Simulation summary

At the DFT-r2SCAN level, the (10-10) facet of intermetallic NbCo2 in P63/mmc (4.1 Å film) (remark: doubtful) shows a work function of 3.88 eV.
At the BEEF-vdW level, the (100) surface of La3Mn2N5 in Immm (7.2 Å film) (remark: not the ground state) shows a work function of 3.09 eV.
At the DFT-PBEsol level, the (110) facet of YB6 (yttrium hexaboride) in Pm-3m (11.5 Å film) shows a work function of 5.22 eV. Measurements on YB6 (Pm-3m) find a work function of 2.22 eV (Richardson work function, thermionic emission).
According to DFT-PBEsol, a two-dimensional crystal of tantalum molybdenum sulfide (TaMo2S6) has a work function of 5.82 eV.